Task: estimate the MACE-MPA-0 (machine-learned potential) result for neutral Cu in an interstitial position (Cu_i) in InGa2AlAs4 (C2/m, monoclinic) (supercell size: 32 atoms, reference: pure elements).
Answer: ΔEf 0.14 eV